At the PBEsol level, TaWB2 in R-3m shows a volume of 11.3 Å³/atom.
At the PET-OMat-S (machine-learned potential) level, AsB<sub>2</sub>Sb in No. 115 shows an energy of formation of 0.25 eV/atom.
At the PBEsol level, AsGa<sub>2</sub>Sb in No. 156 shows an elastic constant C44 of 30.64 GPa, a Poisson's ratio (Hill average) of 0.251, a Vickers hardness (empirical estimate) of 5.265 GPa, a longitudinal speed of sound in a polycrystal of 4.386 km/s, a transverse speed of sound in a polycrystal of 2.529 km/s and an elastic Debye temperature of 283.7 K.
According to MACE-MPA-0 (machine-learned potential), SnZn5S3Se3 in P3m1 has a volume of 23.9 Å³/atom.
According to rigid-ion Morse (force field), Mg3Al2O6 in R3m (-1.6% biaxial strain in the (0001) plane) has an energy relative to the unstrained cell of 5.494 meV/atom and a mean in-plane stress, positive in tension of -5.391 GPa.
According to PBEsol, AlHfN<sub>3</sub>Zr in No. 156 (at the lattice parameters of HfZrCrN<sub>3</sub>) has a density of states within about 0.4 eV of the Fermi level of 0.191 states/eV per atom.
At the LDA level, PtSi (platinum monosilicide) in No. 216 shows a density of states within about 0.2 eV of the Fermi level of 0.411 states/eV per atom and a mean Fermi velocity of 9.457 10⁵ m/s.
In the lab, C (Fd-3m) shows a smallest direct gap of 7.3 eV (diamond, 298 K). At the HSEsol level, diamond (carbon) shows a calculated smallest direct gap of 6.944 eV.